VW3Se8 [Pmm2], v_W^{×} (site 1 of 3), 24-atom simulation cell by PBEsol+DMFT → largest persistent d-electron local moment in the paramagnet 0.256 μ_B, largest instantaneous d-electron local moment 1.798 μ_B
MnAlB [P2/m] by PBEsol+DMFT → largest persistent d-electron local moment in the paramagnet 0.307 μ_B, largest instantaneous d-electron local moment 1.837 μ_B, effective mass enhancement 1.404